Simulation summary

ordered InTe0.25Se0.5S0.25 (Pm) by HSE06+D3(BJ) -> bulk modulus 31 GPa